{"compound": "Pm-3m ZrIr3(111) on P3121 Se(10-10)", "method": "r²SCAN+rVV10 with HSE06 band edges", "remark": "this method failed a lab check: a barrier's change between two metals on one substrate", "ΦBn [eV]": 1.31, "ΦBp [eV]": 0.27}
{"compound": "Fm-3m TbAs(100) on P42/mnm ZnF2(100)", "method": "r²SCAN+rVV10 with HSE06 band edges", "remark": "this method failed a lab check: a barrier's change between two metals on one substrate; 4f levels left out", "ΦBn [eV]": 0.98, "ΦBp [eV]": 5.18}
{"compound": "film of TiN(001) on Ga2O3(11−20) (corundum type)", "method": "r²SCAN+rVV10", "metal–substrate distance [Å]": 2.08}
{"compound": "R32 Ni3Se2(10-11) on P63/mmc WSe2(0001)", "method": "r²SCAN+rVV10", "remark": "this method failed a lab check: work of separation", "work of separation (WoS) [J m⁻²]": 0.39}